{"formula": "Ca₄MgS₃Te₂", "sg": "Imm2", "xc": "MS-PBEl", "remark": "doubtful: the cell and its end members may not have kept one structure", "ΔH_mix relative to Ca₄MgS₅ (Immm) and Ca₄MgTe₅ (Immm) [meV atom⁻¹]": 75.14}